{"compound": "FeTe5", "space_group": "#12", "method": "DFT-PBEsol", "mass per unit volume [g/cm^3]": 6.930, "⟨d_NN⟩ [Å]": 2.718, "lattice parameter a [Å]": 7.702, "lattice parameter b [Å]": 12.12, "c-axis lattice parameter [Å]": 7.390, "β (conventional cell) [degrees]": 105.4}
{"compound": "ZrNi2In", "space_group": "#194", "method": "DFT-r2SCAN", "mass per unit volume [g/cm^3]": 8.447, "⟨d_NN⟩ [Å]": 2.594, "lattice parameter a [Å]": 4.289, "c-axis lattice parameter [Å]": 7.984, "average distance from the In site to its 6 nearest neighbors [Å]": 2.581}
{"compound": "Zr2CB", "space_group": "#99", "method": "DFT-r2SCAN", "mass per unit volume [g/cm^3]": 6.145, "⟨d_NN⟩ [Å]": 2.345, "lattice parameter a [Å]": 3.401, "c-axis lattice parameter [Å]": 14.39, "average distance from the B site to its 6 nearest neighbors [Å]": 2.420}
{"compound": "NaLiZrF6", "space_group": "#149", "method": "DFT-r2SCAN", "mass per unit volume [g/cm^3]": 3.514, "⟨d_NN⟩ [Å]": 2.050, "lattice parameter a [Å]": 5.200, "c-axis lattice parameter [Å]": 4.746, "average bond length from Na to its 6 closest atoms [Å]": 2.227, "average bond length from Li to its 6 closest atoms [Å]": 2.063}